Ga2Se5 (space group C2/m, monoclinic), selenium vacancy defect (Vac_Se), site 4i at 0.41 0 0.12 / DD-RSH-CAM (remark: By its imaginary polar vibration the perfect crystal would distort at 0 K, and these numbers are for the undistorted form) / transition level above valence band (-1/-2) 1.92 eV / transition level below conduction band (-1/-2) 0.10 eV
Ag2In2TeSe3 (space group C2, monoclinic), (001) slab, outermost layer Ag, subsurface Te, from the bulk band edges / HSE06 / electron affinity 4.71 eV
Eu2CdAs2 (space group Cmc21, orthorhombic), (010) slab, outermost layer Eu, subsurface As / r²SCAN+rVV10 / outer atoms move out from slab middle (Eu) -0.23 Å
Ge2SeS (space group P21/m, monoclinic), nitrogen-for-selenium substitution (N_Se), in the growth that favours it most / r²SCAN+rVV10 with HSE06 band edges / formation energy with Fermi level at valence band top (charge 0) 2.35 eV / formation energy with Fermi level at valence band top (charge -1) 2.38 eV